First-principles data

When the band of the O-H stretch of hydrogen-bonded OH bonded to Si (one mode per cell) at the reacting site after the step O-Hf(OMe)3* → O-HfH(OMe)2* + H2C=O (earlier: Hf(OMe)4 monomer binds at O-H and loses OMe as MeOH) on (101)-oriented alpha-cristobalite SiO$_2$ with 4.9 Q3 Si-OH surface sites per nm² (lateral cell size 1.6 nm²) is calculated with PBEsol (remark: another conformer than in r2SCAN+rVV10; the product may have lower forms), the average bond length for the stretching mode is 1.006 Å.